{"compound": "NiCl⁺ + OH + 2e⁻ channel in electron ionization of gas-phase NiCl(OH)", "method": "PBE0-D3(BJ)//ωB97X-D3(BJ)", "remark": "not checked against measurements", "thermochemical threshold Eth(0 K) [eV]": 12.79}
{"compound": "adsorbed O2 on Rh(211)", "method": "r2SCAN+rVV10//rev-vdW-DF2", "remark": "the same calculation in rev-vdW-DF2 missed its lab check; some starts fell apart, so it may be short-lived; the slab's lower magnetic state isn't used", "Ead (negative = bound) [eV]": -2.15, "formation energy (reference species: H2O(g), H2(g)) [eV]": 2.82}